{"formula": "a-Ge–Te–Se (5 at.% Ge, 37 at.% Te and 58 at.% Se)", "xc": "r2SCAN+rVV10", "remark": "a learned potential made the glass", "density [g/cm³]": 4.897, "Young's modulus [GPa]": 16.304, "mean coordination": 2.193, "mean bond length [Å]": 2.546, "formation energy [eV/atom]": 0.061}
{"formula": "a-Ge–Si–Sb–S (30 at.% Ge, 23 at.% Si, 9 at.% Sb and 38 at.% S)", "xc": "r2SCAN+rVV10", "remark": "a learned potential made the glass", "density [g/cm³]": 3.385, "Young's modulus [GPa]": 39.948, "mean coordination": 3.133, "mean bond length [Å]": 2.359, "formation energy [eV/atom]": -0.211}